formula; space group; system; theory; remark; result
Ru2NiRhAl2; P4mm; at 5 GPa; revTPSS; -; near-Fermi-level density of states (DOS, window half-width ≈ 0.4 eV) 0.856 states/eV per atom
intermetallic Cd2Al; Immm; -; GGA-PBEsol; -; near-Fermi-level density of states (DOS, window half-width ≈ 0.4 eV) 0.356 states/eV per atom
V4CoNi3Si4; Pmm2; at 4 GPa; GGA-PBEsol; -; near-Fermi-level density of states (DOS, window half-width ≈ 0.4 eV) 0.646 states/eV per atom
Mn5C3; I4/mcm; -; r2SCAN meta-GGA; doubtful: a missing or small moment may come from starting with too little spin, or none; "near-Fermi-level density of states (DOS, window half-width ≈ 0.4 eV) 0.956 states/eV per atom; Voigt–Reuss–Hill shear modulus 155.1 GPa; E_VRH 407.7 GPa; c11 719.7 GPa; c12 226.5 GPa; c13 228.2 GPa"
Zr3Ru3Si2Ge; P-62c; -; HSE06 hybrid DFT; -; near-Fermi-level density of states (DOS, window half-width ≈ 0.4 eV) 0.353 states/eV per atom
ordered SnSe1.25Te0.75; P3m1; fixed W4Se5Te3 cell; r2SCAN meta-GGA; -; near-Fermi-level density of states (DOS, window half-width ≈ 0.4 eV) 0.519 states/eV per atom
Cu2GeSeTe2; Cmc21; -; r2SCAN meta-GGA; -; near-Fermi-level density of states (DOS, window half-width ≈ 0.4 eV) 0.233 states/eV per atom
intermetallic Pd4NiAgSn2; P4/nmm; fixed Pd4AgAuSn2 cell; r2SCAN meta-GGA; -; near-Fermi-level density of states (DOS, window half-width ≈ 0.4 eV) 0.551 states/eV per atom
Ti4Ru2Fe4Ir2Zn3Ga; Fmm2; under 6 GPa; r2SCAN meta-GGA; -; "near-Fermi-level density of states (DOS, window half-width ≈ 0.4 eV) 0.602 states/eV per atom; spin polarisation in the vicinity of the Fermi level -54.27 %; maximum atom-resolved spin moment 2.545 Bohr magnetons"
Pd10Au2SeS; I4/mmm; -; r2SCAN meta-GGA; -; near-Fermi-level density of states (DOS, window half-width ≈ 0.4 eV) 0.615 states/eV per atom
intermetallic YCoNi3Sn6; Cm; under biaxial strain of -2% in the (001) plane; r2SCAN meta-GGA; -; "near-Fermi-level density of states (DOS, window half-width ≈ 0.4 eV) 0.524 states/eV per atom; strain energy per atom 4.517 meV atom⁻¹; avg. in-plane stress (+ = tension) -1.883 GPa"
TiB12; Fm-3m; on the lattice of HfB12; LAK; -; near-Fermi-level density of states (DOS, window half-width ≈ 0.4 eV) 0.139 states/eV per atom